DFT results

r2SCAN run on Co6Rh (C2/m) finished: shortest distance from Co to its first shell of neighbours = 2.454 Å, longest distance from Co to its first shell of neighbours = 2.601 Å
AM05 run on IrNb2O8Ru (Imm2) finished: density of states within about 0.4 eV of the Fermi level = 0.336 states/eV per atom, spin polarisation near the Fermi level = -16.90 %, largest spin moment on one atom = 0.384 μB
HSE06 run on GeTa4C4Sn (I-4) (remark: doubtful: it includes the strain energy of another functional's geometry) finished: formation energy = 0.40 eV per atom
HSE06 run on InB3NP3 (Pm), at 12 GPa finished: calculated band gap = 0.00 eV